First-principles data

Crystal; Symmetry; System; Functional; Result
RuTaTiW; F-43m, cubic; -; PBE; "density of states N(E) averaged over approximately E_F ± 0.2 eV 0.546 states/eV per atom; Fermi-surface average of v_F 4.694 10⁵ m/s"
LiIrGa2; Fm-3m; at 12 GPa; optB88-vdW; "density of states N(E) averaged over approximately E_F ± 0.2 eV 0.353 states/eV per atom; Fermi-surface average of v_F 8.664 10⁵ m/s"
Cu2GeLi; Fm-3m, cubic; -; AM05; "density of states N(E) averaged over approximately E_F ± 0.2 eV 0.228 states/eV per atom; Fermi-surface average of v_F 10.86 10⁵ m/s"
rocksalt CdO; -; [111] axis strained uniaxially by +1.6%; PBE; density of states N(E) averaged over approximately E_F ± 0.2 eV 0.040 states/eV per atom